First-principles data

bilayer of α-In2Se3 (fourfold side down) on α-In2Se3 (fourfold side up) in AcBbA AbBcA stacking, P = 1 GPa along the layer normal, ABC notation starting at the bottom, uppercase for anion sites
functional: optB86b-vdW
remark: not checked against measurements; a layer's own planes slip at some shifts, so it may keep its form only by symmetry; sensitive to the choice of valence shells
energy (enthalpy) relative to AcBbA BcCaB stacking: 165.07 meV per unit cell
interlayer spacing between the facing atomic planes: 3.609 Å